[rev-vdW-DF2] Rh(C2H4)2Cp adsorbed on Rh(111) precovered with 3.8 NH per nm², 1.57 nm² cell: nearest-neighbour C_ads–Rh_surf distance = 2.17 Å, longest Rh-C bond length in the adsorbate = 2.53 Å, d_max(C-C) within the adsorbate = 1.49 Å
[rev-vdW-DF2] CH3CHCHC(CH3)O on the Al/Rh-terminated (110) surface of RhAl: nearest-neighbour C_ads–Rh_surf distance = 2.21 Å, nearest-neighbour O_ads–Al_surf distance = 1.82 Å, d_max(C-C) within the adsorbate = 1.52 Å, r(C–O) within the adsorbate = 1.35 Å